DFT results

ordered NiZr$_{0.625}$Ti$_{0.375}$ [#139], sheared by +1.5% between the [100] and [001] axes
functional: PBEsol
density of states within about 0.4 eV of the Fermi energy: 1.137 states/eV per atom
strain energy per atom: 0.347 meV per atom
shear stress σ$_s$: 0.497 GPa

Ga4Al3SbAs6 [R3m]
functional: GFN1-xTB (tight binding)
atomic volume: 24 A^3/atom

211 MAX phase Ti$_2$AlC, (10-10) in-plane biaxial strain of +3%
functional: SevenNet-l3i5 (machine-learned potential)
atomic volume: 15 A^3/atom

WRu6Ti5 [Cmmm]
functional: PET-OMat-S (machine-learned potential)
remark: without LO-TO splitting
highest Γ-point phonon frequency: 315 1/cm

InGa2Se3 [C2/m]
functional: r2SCAN+D3(BJ)
m$_h$* (harmonic average over directions): 0.901 mₑ

ScSbRu$_2$O$_6$ [#12]
functional: PBEsol
atomic volume: 11 A^3/atom

ZrCdMg$_2$ [#123]
functional: HSE06
formation energy from the elements: -0.1 eV/atom

Cs$_2$NiRhS$_4$ [#13], uniaxial [010] strain of -2%
functional: HSE06
magnetic moment: 0.1 μB/atom

ordered Cd$_{0.2}$Hg$_{0.4}$Zn$_{0.4}$Te [#160]
functional: SevenNet-l3i5 (machine-learned potential)
lowest zone-centre optic mode frequency (negative when imaginary): 11.67 1/cm

BaSnCuSe$_3$ [#11], (010) in-plane biaxial strain of +2%
functional: r2SCAN
density of states within about 0.4 eV of the Fermi energy: 0.472 states/eV per atom
strain energy per atom: 4.242 meV per atom
average in-plane stress (σ$_{xx}$ + σ$_{yy}$)/2 (tensile > 0): 1.079 GPa

FeSnPb$_2$O$_6$ [#146]
functional: r2SCAN+rVV10
a: 5.277 Å
c lattice constant: 19.03 Å
crystal density: 7.434 g cm⁻³
mean nearest-neighbor separation: 2.014 Å

PtCu$_6$Al [#187]
functional: PET-OMat-S (machine-learned potential)
bulk modulus: 145 GPa